Simulation summary

With ωB97M-V/SMD//B3LYP-D4 with 12 explicit outer waters plus a DLPNO-CCSD(T) correction found without them, we obtain for the electrochemical reduction of [GeF(OH)4]⁻(aq) to [GeF(OH)2]⁻(aq) + 2 H2O by 2 e⁻ and 2 H⁺ (remark: the method's mean absolute error on like measurements is 0.08 V) a standard reduction potential vs SHE of -0.13 V.
With ωB97M-V/C-PCM//B3LYP-D4 with no outer waters and a literature proton hydration energy, we obtain for the aqueous half-reaction [TiF2(OH)2(H2O)2] + e⁻ ⇌ [TiF2(OH)2(H2O)2]⁻ (remark: the same calculation in ωB97M-V/SMD missed its lab check) a standard reduction potential vs SHE of -0.88 V.
With PBE0-D3(BJ)/SMD//B3LYP-D4 with no outer waters, we obtain for the aqueous reduction reaction [TiF3(OH)2]⁻ + H2O + H⁺ + e⁻ ⟶ [TiF3(OH)(H2O)2]⁻ (remark: the same calculation in ωB97M-V/SMD missed its lab check; the method's mean absolute error on like measurements is 0.38 V) a standard reduction potential vs SHE of -0.61 V.
Calculations on the aqueous half-reaction [Cu(C7H4O3)(H2O)4] + e⁻ ⇌ [Cu(C7H5O3)(OH)]⁻ + 3 H2O (ligand, in any protonation state: salicylate) with ωB97M-V/SMD//B3LYP-D4 with 12 explicit outer waters (remark: the method's mean absolute error on like measurements is 0.19 V) yield a standard reduction potential vs SHE of -0.29 V.